Simulation summary

With B1WC, we obtain for CsRbK₂BeAs₂ [R3m] a calculated bandgap energy of 1.57 eV.
Calculations on Ca₂OPo [P4/nmm] with DFT-HSE06 yield a lowest q = 0 optical phonon frequency ν_opt (minus sign if imaginary) of 47.06 cm-1.
With r²SCAN+rVV10, we obtain for Rh₇Ga [Fm-3m] an E_form of -0.18 eV/atom.
With HISS+SOC, we obtain for CuZnAs [Cmcm] an electronic DOS in a window of about ±0.2 eV centered on the Fermi energy of 0.238 states/eV per atom.
Calculations on KAs₃ [I4/mcm] with DFT-PBEsol yield a volume per atom of 31.1 Å³/atom.
Calculations on Mg2Cd2Hg2TeS5 [C2] with DFT-r2SCAN yield an aggregate compressional wave velocity VP of 3.866 km/s, a S-wave velocity of the polycrystalline material of 1.782 km/s and a Debye temperature from elastic constants of 201.2 K.
Calculations on rubidium dibromoiodate (RbIBr₂) [R-3m] with AM05 (remark: without LO-TO splitting) yield an ω_max(Γ) of 171 cm-1.
With r²SCAN+rVV10, we obtain for Ta₂MoNi [P4/mmm] a volume per atom of 15.4 Å³/atom.
Calculations on La₂Ge₂Se [R-3m] (in the La₂Ge₂Te lattice) with DFT-PBEsol yield an electronic DOS in a window of about ±0.2 eV centered on the Fermi energy of 0.401 states/eV per atom.
Calculations on BaSrAg4Ge2Si2 [Amm2] (+1.5% biaxial strain in the (001) plane) with DFT-r2SCAN yield an electronic DOS in a window of about ±0.2 eV centered on the Fermi energy of 0.334 states/eV per atom, an energy difference ΔE with respect to the unstrained lattice of 3.302 meV atom⁻¹ and a mean in-plane stress σ∥ (positive = tensile) of 1.563 GPa.
With DFT-PBEsol, we obtain for SrCd₃O₄ [Pm-3m] (in the Cd₃HgO₄ lattice) (remark: without LO-TO splitting) an ω_max(Γ) of 472 cm-1.
With DFT-PBEsol, we obtain for RbGaSbH [P3m1] (remark: doubtful: two programs disagree under PBEsol) a low-frequency dielectric constant of 12.5.
With DFT-PBEsol, we obtain for Na₂AgSn [F-43m] an electronic DOS in a window of about ±0.2 eV centered on the Fermi energy of 0.387 states/eV per atom, a Fermi-surface average of vF of 7.074 10⁵ m/s, a Hill-averaged shear modulus GH of 16.18 GPa, a Young's modulus E in the Hill approximation of 42.30 GPa, an elastic stiffness c11 of 48.66 GPa and an elastic stiffness c12 of 30.48 GPa.
With DFT-r2SCAN, we obtain for TiGeO₄ [I-4m2] (-1% equibiaxial strain in (001)) (remark: without LO-TO splitting) an ω_max(Γ) of 792 cm-1.
With DFT-r2SCAN, we obtain for MgV2Rh3 [P4/mmm] (on the lattice of MgTi2Rh3) a directionally averaged resistivity–mean free path product of 16.13 10⁻¹⁶ Ω m², a basal-plane ρλ of 12.28 10⁻¹⁶ Ω m² and a ρ0 × λ (∥ c) of 43.33 10⁻¹⁶ Ω m².
Calculations on dihafnium nitride (Hf₂N) [R-3m] with OFR2 yield an E_form of -1.34 eV/atom.
Calculations on Ba₃Pt₃Al₂ZnIn₃ [Cm] with DFT-PBEsol yield a B0 of 57 GPa.
With DFT-r2SCAN, we obtain for Pt₉MgAl₂ [P-3m1] an E_form of -0.69 eV/atom.
Calculations on Ta₃AsP₂ [Fdd2] with DFT-r2SCAN yield an E_form of -0.88 eV/atom.
Calculations on Li₃TaSe₂Te₂ [Cmm2] (ε_[010] = +1.5%, uniaxial) with r²SCAN+D3(BJ) yield a calculated direct band gap of 2.574 eV.
Calculations on Cs₂KRbAu₂P₂ [Pm] (2 GPa) with DFT-r2SCAN (remark: without LO-TO splitting) yield an ω_max(Γ) of 322 cm-1.
Calculations on Cd₂SnPbBi₄ [I-4] with HISS yield an electronic DOS in a window of about ±0.4 eV centered on the Fermi energy of 0.085 states/eV per atom.
With GW (G0W0 from PBEsol), we obtain for YAuS2 [R-3m] a calculated bandgap energy of 2.79 eV.
With DFT-r2SCAN, we obtain for HfPt3B [Pm-3m] a lowest q = 0 optical phonon frequency ν_opt (minus sign if imaginary) of -114.5 cm-1.